| Crystal | Space group | System | Method | Remark | Result |
|---|---|---|---|---|---|
| AgI | I4/mmm | S substituting for I, under -0.8% of biaxial strain in the (001) plane, 1 in 16 | DFT-PBE | doubtful: it includes the strain energy of another functional's geometry | ΔE_sub 0.99 eV |
| SnHfO4 | I4_1md, No. 109 | (110) facet, film thickness 9.7 Å | PBE0@PBE | - | computed Eg (direct) 4.898 eV |
| Hg3Zn3Se3TeS2 | P31m, No. 157 | - | r²SCAN+D3(BJ) | - | formation energy from the elements -0.50 eV/atom |
| MgZnO2 | R-3m, No. 166 | (11-20) facet, film thickness 4.5 Å | DFT-PBEsol | - | E_surf 2.00 J/m^2 |
| Mo2S3Se | Cm, No. 8 | - | r²SCAN+D3(BJ) | - | mean atomic volume 18.5 A^3/atom |
| FePtAs | P-62m, No. 189 | - | DFT-PBE | - | lattice constant a 7.382 Å; unit-cell edge length c 2.852 Å; ρ 12.06 g/cc; average nearest-neighbor distance 2.504 Å; avg. distance from As to its 11 NNs 2.733 Å |
| Sb4SSeTe4 | Pm, No. 6 | sheet, 1 layer thick | PET-OMat-S+D3(BJ) (machine-learned potential) | - | cleavage energy Ecl 0.40 J/m^2 |
| WMoGe2Si2 | Cmmm, No. 65 | - | DFT-PBE | - | formation energy from the elements -0.20 eV/atom |